Computed values

harmonic transition-state theory on RPBE//rev-vdW-DF2 gives the reaction Mo(C6H6)* + O* → Mo* + cyclo[CH(O)CHCHCHCHCH]* on Mo(111) (remark: the saddle is only one stage's, and another may be higher; DFT didn't follow the whole path) a log₁₀(k1/s⁻¹), forward step, per site with θ = 1 for each adsorbed reactant, T = 200 °C of -12.1, a log₁₀(k1/s⁻¹), forward step, per site with θ = 1 for each adsorbed reactant, T = 300 °C of -8.0, a log₁₀(k1/s⁻¹), forward step, per site with θ = 1 for each adsorbed reactant, T = 400 °C of -5.0 and a log₁₀(k_−1/s⁻¹), reverse step, per site with θ = 1 for each reacting adsorbate, T = 300 °C of 9.6.

harmonic transition-state theory on optB88-vdW//rev-vdW-DF2 predicts that SiCl(CH3)3* dissociation into SiCl(CH3)2* and CH3* on Ir(111) (remark: the same calculation in rev-vdW-DF2 missed its lab check on barriers; a lower path, on which other bonds change too, may exist) has a log10(kf/s⁻¹) at 200 °C of -2.8, a log10(kf/s⁻¹) at 300 °C of -0.3, a log10(kf/s⁻¹) at 400 °C of 1.4, a log₁₀(k_−1/s⁻¹), reverse step, per site with θ = 1 for each reacting adsorbate, T = 300 °C of -8.8 and a log10 of the reaction probability per gas-surface collision at 300 °C of -10.4.

harmonic transition-state theory on RPBE//rev-vdW-DF2 predicts that the conversion of adsorbed H2O and adsorbed iodine into adsorbed HI and adsorbed OH on Ru(0001) has a log₁₀(k1/s⁻¹), forward step, per site with θ = 1 for each adsorbed reactant, T = 200 °C of -7.6, a log₁₀(k1/s⁻¹), forward step, per site with θ = 1 for each adsorbed reactant, T = 300 °C of -4.2, a log₁₀(k1/s⁻¹), forward step, per site with θ = 1 for each adsorbed reactant, T = 400 °C of -1.8 and a log₁₀(k_−1/s⁻¹), reverse step, per site with θ = 1 for each reacting adsorbate, T = 300 °C of 11.9.

harmonic transition-state theory on RPBE//rev-vdW-DF2 gives the reaction cyclo[C(CH2CH3)(O)CHCCHCH]* → cyclo[C(CH2CH3)(O)CCCHCH]* + H* on Rh(211) a log10(kf/s⁻¹) at 200 °C of 10.2, a log10(kf/s⁻¹) at 300 °C of 10.8, a log10(kf/s⁻¹) at 400 °C of 11.3 and a log₁₀(k_−1/s⁻¹), reverse step, per site with θ = 1 for each reacting adsorbate, T = 300 °C of 7.6.

harmonic transition-state theory on RPBE//rev-vdW-DF2 predicts that the reaction N2* → 2 N* on Si-terminated tetragonal MoSi2(112) precovered with 9.7 N per nm² (1.24 nm² cell) (remark: the surface itself rearranges; the layer has a lower arrangement that the search missed; may include a further rebuilding of the surface; the reactant is unbound in this method, so this means little) has a log10(kf/s⁻¹) at 200 °C of -7.4, a log10(kf/s⁻¹) at 300 °C of -4.6 and a log10(kf/s⁻¹) at 400 °C of -2.6.